Calculated properties

When K5RbTe2F2 in I4/mmm is calculated with DFT (PBEsol), the heat of formation is -1.71 eV per atom.

When CaCo2SiSb in I4mm is calculated with hybrid DFT (HSE06), the heat of formation is -0.29 eV per atom.

We ran DFT (r2SCAN) on CdZn3O4 in P-4m2 and found that its heat of formation is -1.49 eV per atom.

When TaAu₃ in P6̄m2, no. 187 is calculated with MACE-MPA-0 (machine-learned potential), the heat of formation is 0.01 eV per atom.

When Cu₄TiS₄ in I4̄2m, no. 121 is calculated with DFT (LDA) (remark: doubtful: it includes the strain energy of another functional's geometry), the heat of formation is -0.72 eV per atom.

We ran TPSS on V2NP in P63/mmc and found that its heat of formation is -0.92 eV per atom.

We ran rev-vdW-DF2 on Li₂YBiTe₄ in P2/m, no. 10 and found that its heat of formation is -0.97 eV per atom.

We ran hybrid DFT (HSE06) on TaPbP in P4/nmm, no. 129 and found that its heat of formation is 0.35 eV per atom.

We ran hybrid DFT (HSE06) on MgLaPt2P2 in P-3m1 and found that its heat of formation is -1.20 eV per atom.

When RbSc₂Cl₇ in Cmmm, no. 65 is calculated with DFT (r2SCAN), the heat of formation is -2.35 eV per atom.

When GaAl₃P₂Sb₂ in P4̄m2, no. 115 is calculated with DFT (PBEsol), the heat of formation is -0.29 eV per atom.

When FrRbAg₂Te₂ in P3̄m1, no. 164 is calculated with AM05, the heat of formation is -0.59 eV per atom.

We ran DFT (r2SCAN) on Mg₂Ti₂Au₂AgZn in P4̄m2, no. 115 and found that its heat of formation is -0.33 eV per atom.

We ran DFT (LDA) on Sn₃Pb₆Si in R3m, no. 160 (remark: doubtful: it includes the strain energy of another functional's geometry) and found that its heat of formation is 0.28 eV per atom.

When LiCd₂InTe₄ in I4̄2m, no. 121 is calculated with optB88-vdW, the heat of formation is -0.62 eV per atom.

We ran SevenNet-0 (machine-learned potential) on ZrGeO4 in C2/m and found that its heat of formation is -2.46 eV per atom.

When Ti₂CSb in P6₃/mmc, no. 194 is calculated with DFT (LDA), the heat of formation is -0.79 eV per atom.

We ran DFT (r2SCAN) on In₂Al₂As₃N in Amm2, no. 38 and found that its heat of formation is -0.39 eV per atom.

We ran optB88-vdW on Mn₂RuAl₂Ga in I4mm, no. 107 (remark: doubtful: it includes the strain energy of another functional's geometry) and found that its heat of formation is -0.27 eV per atom.

When Cu₂Al₂STe₃ in C2, no. 5 is calculated with DFT (r2SCAN), the heat of formation is -0.53 eV per atom.

We ran DFT (LDA) on Cu₂MnSbS₄ in I4̄2m, no. 121 (remark: doubtful: it includes the strain energy of another functional's geometry) and found that its heat of formation is -0.28 eV per atom.

We ran rev-vdW-DF2 on CdZn₅STe₃Se₂ in Cm, no. 8 and found that its heat of formation is -0.59 eV per atom.

We ran rev-vdW-DF2 on TiAl in P4/mmm (remark: doubtful: it includes the strain energy of another functional's geometry) and found that its heat of formation is -0.11 eV per atom. When TiAl (L10 (γ), P4/mmm) is measured, the formation enthalpy is -75.3 kJ/mol (298 K).

When Rb₂InBiBrCl₅ in P1, no. 1 is calculated with DFT (PBEsol), the heat of formation is -1.40 eV per atom.

When In6P5Sb in P3m1 is calculated with DFT (PBEsol), the heat of formation is -0.15 eV per atom.

We ran DFT (PBEsol) on CuZrP₂ in P4/nmm, no. 129 and found that its heat of formation is -0.87 eV per atom.

When Li₆YLuSb₄ in C2/m, no. 12 is calculated with DFT (PBEsol), the heat of formation is -0.83 eV per atom.

When Ga₅P₃Sb₂ in I4̄m2, no. 119 is calculated with DFT (LDA) (remark: doubtful: it includes the strain energy of another functional's geometry), the heat of formation is -0.22 eV per atom.

When Ge2IBr3 in P-3m1 is calculated with rVV10, the heat of formation is -0.84 eV per atom.

We ran PBEsol+D3 on Mg3In2Se6 in R3 and found that its heat of formation is -0.91 eV per atom.

When Y₂MoNbSi₂ in P4̄m2, no. 115 is calculated with hybrid DFT (HSE06) (remark: doubtful: it includes the strain energy of another functional's geometry), the heat of formation is -0.70 eV per atom.

When Ti₂SSe₂Te in P3m1, no. 156 is calculated with DFT (LDA), the heat of formation is -1.13 eV per atom.